r²SCAN-D4//ωB97X-D3(BJ) gives electron-impact ion-pair formation from gas-phase Mo(C$_{4}$H$_{6}$)(CO)$_{2}$ producing Mo(C$_{4}$H$_{6}$)(CO)⁻ and CO⁺ (ligand: butadiene) (remark: not checked against measurements; a ground state's spin is unsure) a thermochemical threshold E$_{th}$(0 K) of 15.06 eV.
HSE06 + transition-state theory with a kT/h prefactor predicts that a Ge dangling bond (backed by two Si and one Ge) near the interface of SiO2 on relaxed Si0.25Ge0.75(001) (1.4 Å into the Si0.25Ge0.75 from interface 1, total charge 0, reaction: Ge• + H2 → Ge-H + H) (remark: one path at one site in one model; the released atom ends up bonded, not free; this method missed its lab check) has a log10 of the forward rate constant (s⁻¹) from the ZPE-corrected barrier at 125 °C of -2.8, a log10 of the forward rate constant (s⁻¹) from the ZPE-corrected barrier at 400 °C of 3.8, a log10 of the ZPE-corrected reverse rate constant in s⁻¹ at 125 °C of 0.7 and a log10 of the ZPE-corrected reverse rate constant in s⁻¹ at 400 °C of 5.9.
HSE06 on r²SCAN+rVV10 geometries predicts that monoclinic (P21/c) ZrO$_{2}$ with Gd on 6.25% and Ce on 3.12% of cation sites and compensating vacancies on 1.56% of O sites (stress-free, one quasi-random Zr29Gd2CeO63 cell) (remark: not checked against measurements; 4f levels left out) has an E$_{HOMO}$ − E$_{HOMO}$(polar Pca2_1 phase), anion-aligned of 0.00 eV and a conduction-band offset relative to the polar Pca21 phase (anion-aligned) of 0.04 eV.
ωB97X-D3(BJ) gives the TS of the ligand exchange RuCl₂(CO)₃(g) + AlH₃(g) → RuHCl(CO)₃(g) + AlH₂Cl(g) (reaction step 2 of 2 on the singlet potential energy surface) a magnitude of the imaginary vibrational frequency of 150 cm^-1, a length of the additional Ru-Al bond between the two reactants of 2.76 Å, a Mayer bond index of the additional Ru–Al bond joining the two reactants of 0.25, a length of the additional Cl-Al bond between the two reactants of 2.80 Å, a Mayer bond index of the additional Cl–Al bond joining the two reactants of 0.23 and a total Hirshfeld charge of the reactant 1 fragment of 0.09 e.
PBEsol predicts that wurtzite GaN with substitutional Mg on 18.8% of cations, charge-compensated by N vacancies on 6.25% of the N sublattice (stress-free, one quasi-random Ga39Mg9N45 cell) (remark: not checked against measurements) has an a lattice parameter of 3.241 Å and a unit-cell edge c of 5.228 Å.
LAK on r²SCAN geometries gives an O atom (bonded to 1 In and 2 Ga at 1.86 to 2.16 Å) in amorphous indium-gallium oxide (1:1 In:Ga) (defect-free, quenched sample 1) (remark: such values missed their lab check; a learned potential made the glass; the sign means little, as η is near 1) an electric quadrupole coupling constant C_Q of the O-17 nucleus of 3.45 MHz.
CCSD(T)//ωB97X-D3(BJ) gives the gas-phase dissociative electron attachment e⁻ + CoClBr → CoBr⁻ + Cl (remark: not checked against measurements; a ground state's spin is unsure) a thermochemical threshold E$_{th}$(0 K) of 2.77 eV.
r²SCAN+rVV10 gives rs-AlN with 4.17 cation% Mg and 4.17 cation% Si (stress-free, one quasi-random Al44Mg2Si2N48 cell) an effective coordination number (ECN) of N of 5.9 and a mean bond length at N sites of 2.016 Å.
RPBE//r²SCAN+rVV10 gives the reaction O-H* + TaCl5 → O-TaCl4* + HCl (first ligand exchange) on monoclinic HfO$_{2}$(-111) with hydroxyl coverages of 2.3 OH/nm² (terminal) and 2.3 OH/nm² (bridging) (1.31 nm² cell) (remark: r2SCAN+rVV10 missed its lab check on barriers; other bonds change too; the saddle may be that of another motion) a ΔE‡ (from the adsorbed state) of 1.24 eV, an E$_{TS}$ relative to separated reactants of 0.16 eV, a reverse activation barrier with an intermediate as starting state of 0.42 eV and an effective energy barrier including the desorption step (largest climb from any state to any later state) of 1.24 eV.
r²SCAN+rVV10 predicts that antipolar Pbca-ZrO$_{2}$ with 12.5% of the host cations replaced by yttrium and 3.12% of the oxygen sites left vacant to compensate (stress-free, one quasi-random Zr28Y4O62 cell) has an effective coordination number (ECN) of Y of 6.7, a mean bond length at Y sites of 2.288 Å, an effective coordination number (ECN) of Zr of 6.6, a mean bond length at Zr sites of 2.142 Å, an effective coordination number (ECN) of O of 3.4 and a mean bond length at O sites of 2.153 Å.
HSE06 on r²SCAN geometries predicts that an O atom (bonded to 2 In and 1 Ga; 3.19 Å from the defect) at interstitial H (charge +1; as a hydroxyl; nearest metals Ga at 2.5 Å, Zn at 2.5 Å, Zn at 2.9 Å, In at 3.1 Å and In at 3.4 Å) in amorphous InGaZnO4 of low density (5.24 g/cm³) (remark: such values missed their lab check; a learned potential made the glass) has an electric quadrupole coupling constant C_Q of the O-17 nucleus of 4.98 MHz.
r²SCAN+rVV10 gives a C atom (in C2H5S; bonded to 2 H, C and S) of the adsorbed product of the step OH* + EtSH → SEt* + H2O on La$_{2}$O$_{3}$(0001) (hexagonal, hydroxylated, 10.0 OH/nm²) (coverage 0.83 per nm²) (remark: one of several forms of this termination; the surface is metastable, as it has a lower form; the product may have lower forms) a distance from C to its nearest bonded H neighbour of 1.09 Å, a longest C–H bond length of 1.10 Å, a bond length d(C-C) of 1.52 Å, a bonded C–S distance of 1.83 Å and a Δz above the uppermost heavy atom of the adsorbate-free surface of 1.7 Å.
rev-vdW-DF2 on r²SCAN+rVV10 geometries predicts that the reaction Si-C + NH3 → Si-NH2 + H-C of one molecule with one Si-C bond in hydrogenated amorphous silicon carbonitride (a-SiCN:H, 21 at.% H, Si$_{46}$N$_{32}$C$_{26}$H$_{28}$ cell) (at one 1.9 Å bond picked as typical, with the attacked Si bonded to 2 N and 2 C, and the leaving C to 2 H and 2 Si at angles of 107°, 110° and 112° to the bond) (remark: barely checked against measurements; the glass is a bond-switching model; other bonds change too; this glass's gap and easiest reactions may be those of defects; probably about 0.2 eV too low, to judge by coupled cluster on molecules; the highest of 2 saddles; includes the molecule's move from another atom, where it may react more easily; a higher saddle may lie on the way) has a reaction barrier measured from the molecule's most stable state beside the bond of 0.81 eV.
r²SCAN+rVV10//PBE0-D3(BJ) predicts that the gas-phase reaction Pt(MeCp)(CH3)3 → Pt(MeCp)(CH2)(CH3) + CH4 (remark: not checked against measurements) has a heat of reaction, ΔH, at 298 K of 85.6 kJ mol⁻¹.
PBEsol predicts that the Σ3 (11-1)/(-1-15) [1-10] asymmetric tilt GB in bcc Nb (remark: the same calculation in r2SCAN missed its lab check) has an E$_{GB}$ of 0.554 J/m².
transition-state theory on rev-vdW-DF2//r²SCAN+rVV10 gives bis(ethylcyclopentadienyl)ruthenium adsorbed on a full inhibitor layer of 3-hexyne (bound by hexyne + H* → C6H11*; 2.7 per nm²), less one molecule per cell, on amorphous TiO$_{2}$ with 4.1 OH per 100 Å² of surface (1.46 nm² cell, gas at 10 Pa) (remark: not checked against measurements; one patch of a glass that a learned potential made; with estimated vibrations) a log10 of the equilibrium fractional coverage of the molecular (non-dissociated) precursor state at 250 °C, ignoring its reactions of -6.0.
ωB97M-V//ωB97X-D3(BJ) gives gaseous Mo(OH)4⁺ (cation of: tetrahydroxomolybdenum) a spin multiplicity of the ground state of 2.
PBE0-D3(BJ)/SMD//B3LYP-D4 with 12 explicit outer waters predicts that the reaction [SiO(OH)$_{3}$]⁻ + C$_{2}$H$_{4}$O$_{3}$ ⇌ [Si(C$_{2}$H$_{2}$O$_{3}$)(OH)$_{3}$]⁻ + H$_{2}$O in aqueous solution (ligand, in any protonation state: glycolate) (remark: not checked against measurements, and ωB97M-V/SMD's mean absolute error on binding constants is 1.8 log units) has a decadic logarithm of K$_{eq}$ at 25 °C of 2.8.
r²SCAN+rVV10 gives Pca2₁ ZrO$_{2}$ with an uncompensated oxygen-vacancy concentration of 3.12% of the O sublattice ((001) film at -2% biaxial strain, Zr32O62 cell, single domain, axis 1 the long one and 3 along the polarization as counted from fluorite) (remark: not checked against measurements) an elastic constant C$_{44}$ of 90 GPa, an elastic constant C$_{55}$ of 100 GPa and an elastic constant C$_{66}$ of 145 GPa.
optB88-vdW//r²SCAN+rVV10 gives the reaction [C2H3O2]* + RuCpEt(CO)2 → [C2H3O2]Ru(C5H5)Et(CO)* + CO (RuCpEt(CO)2 = dicarbonyl(cyclopentadienyl)(ethyl)ruthenium) at a full inhibitor layer of acetic acid (bound by AcOH → C2H3O2* + ½ H2; 7.6 per nm²) on bare Ru(0001) surface (1.57 nm² cell) (remark: not checked against measurements; a higher saddle may lie on the way; an unconfirmed saddle) an E$_{TS}$ relative to the separated reactants of 2.43 eV and a barrier height measured from the adsorbed state of 3.03 eV.
HSE06 on r²SCAN geometries gives an O atom (bonded to 2 Ga and 2 Zn; to 2 Ga and 1 Zn without the defect; 3.02 Å from the defect) at interstitial H (charge -1; as a hydroxyl; nearest metals Ga at 2.4 Å, Zn at 2.4 Å, Zn at 2.6 Å, Zn at 2.7 Å and Zn at 2.9 Å) in amorphous In-Ga-Zn oxide (In:Ga:Zn = 2:1:2) (remark: such values missed their lab check; a learned potential made the glass; metals trap two of the electrons, and in HSE06 such forms are almost never as stable as charge +1; includes a lasting rearrangement of the glass) an electric quadrupole coupling constant C_Q of the O-17 nucleus of 4.12 MHz.
LAK + Landauer transport gives C at the asymmetric 61.9° grain boundary (1 -5 5)/(-7 -1 1) (Σ17) in bcc Mo (lowest arrangement found, 1.41 solute atoms per nm²) (remark: the same calculation in r2SCAN missed its lab check on pure metals' clean boundaries) a solute-induced increase in specific grain boundary resistance of 0.111 fΩ m², a specific resistance (resistance × area) of 1.14 fΩ m², a mean electron reflectivity seen from the (1 -5 5) grain of 55.7 %, a mean electron reflectivity seen from the (-7 -1 1) grain of 58.2 % and a G/A (Landauer) of 0.5012 ×10¹⁵ S/m².
RPBE predicts that B at the fcc Rh Σ5 (310)[001] symmetric tilt GB (one solute atom per 0.91 nm²) (remark: only its sign in r2SCAN was checked against measurements) has a solute-induced change in the work of separation per solute atom in the Rice-Wang model, lowest-energy site on either fracture surface (negative = embrittling) of 0.03 eV.
ωB97M-V/SMD//B3LYP-D4 predicts that Si-H oxidation in SiH(GeH$_{3}$)$_{2}$-H (SiGe model cluster) by CH3COOOH(aq) (3 further explicit waters, etchant at 1 mol/L, one-step oxidation) (remark: this method missed its lab check; B3LYP-D4 and ωB97M-V disagree, so the saddle may be misplaced; probably too high, as this functional overestimates saddles with a long O-O bond) has a largest free energy barrier at 25 °C measured from the reactants or any preceding minimum of 144.4 kJ mol⁻¹, a common logarithm of the transition-state theory (TST) rate per bond per second in 1 molar etchant at 25 °C of -12.5 and a log10 of the dilute-limit bimolecular TST rate constant per bond in M⁻¹ s⁻¹ at 25 °C of -12.5.
DD-r²SCAN predicts that the ($\mathrm{Ca_{Ga}}$ + $\mathrm{H_{i}}$) complex in gallium nitride (GaN) (net spin 1 μB at charge +1 and 0 μB at charge 0) (remark: such values missed their lab check) has an effective phonon energy at charge +1, +1/0 configuration coordinate of 32 meV, an E$_{rel}$ (q = 0, from the q = +1 geometry) of 0.68 eV, a S (q = 0, from the q = +1 geometry) of 17, an effective phonon energy at charge 0, +1/0 configuration coordinate of 35 meV and a PL FWHM (0 K, electron capture, initial charge +1) of 0.42 eV.
ωB97M-V/C-PCM//B3LYP-D4 gives Si cluster model SiH$_{2}$(OH)-Si(OH)$_{3}$ undergoing Si-Si oxidation by aqueous peroxyacetic acid (3 further explicit waters, etchant at 1 mol/L, multistep oxidation) (remark: this method missed its lab check; the change with temperature is unreliable) a common logarithm of the transition-state theory (TST) rate per bond per second in 1 molar etchant at 80 °C of -1.8.
rev-vdW-DF2//r²SCAN+rVV10 predicts that reconstructed fluorinated β-Ga$_{2}$O$_{3}$(010) with terminal and bridging F after adsorption of 5.8 HF/nm² (1.37 nm² cell) (remark: a rebuilt layer, which a real surface needn't reach) has a modification-induced vacuum level shift, measured against the potential deep inside the slab of -1.76 eV.
CCSD(T)//ωB97X-D3(BJ) predicts that the electron-induced loss of a singly charged oxygen cation from gas-phase ZrOBr leaving neutral ZrBr and 2 free electrons (remark: not checked against measurements; a large triples correction; a ground state's spin is unsure) has a thermochemical threshold E$_{th}$(0 K) of 21.58 eV.
r²SCAN on HSE06 geometries predicts that the ($\mathrm{F_{O}}$ + $\mathrm{F_{O}}$) complex in α-quartz silica [P3$_{2}$21, trigonal] (charge +1, spin 1/2, about C1 symmetry, nucleus: O with 2 Si at 1.59 to 1.63 Å, 1.59 Å from the atom with the most spin, the higher in isotropic coupling's size of 2 such) (remark: this charge is never the stable one) has an oxygen-17 quadrupole coupling constant (QCC) of -4.75 MHz and a ∫(ρ↑ − ρ↓) dV over the atom's Voronoi cell of 0.085 electrons.
r²SCAN+rVV10//rev-vdW-DF2 predicts that the reaction Ir(acac)3* → Ir(CH3C(O)CC(CH3)O)(acac)2* + H* on Ir(111) precovered with 23.6 B per nm² (1.61 nm² cell, acac: acetylacetonate) (remark: the same calculation in rev-vdW-DF2 missed its lab check on clean surfaces' barriers; the surface itself rearranges; the layer rearranges into a higher form than its reference, and a lower one may exist; the search may have missed a lower arrangement of the layer) has a reverse activation energy relative to the separately adsorbed products of 4.87 eV.
rev-vdW-DF2 on r²SCAN+rVV10 geometries gives one He atom in amorphous ZrSiO4 (at one cell's bottleneck, in a ring of 2 Zr, 4 Si and 6 O atoms, centred 1.8 Å from the nearest atom of the undisturbed glass, closest contact He to O 2.10 Å) (remark: the same calculation in r2SCAN+rVV10 missed its lab check on average over such films; a learned potential made the glass) an E$_{TS}$ − E$_{gas}$ for permeation (TS: highest point of the easiest path through the glass, gas: free-gas reference state) of 1.07 eV and a diffusion energy barrier ΔE$_{diff}$ (top of the easiest pathway through the glass, with the lowest-energy site as zero) of 1.01 eV.
r²SCAN+rVV10 predicts that a single Bi adatom on suspended graphene containing a triple vacancy (where it lands) (remark: this method missed its lab check) has an absolute out-of-plane displacement from the sheet mid-plane of 1.34 Å.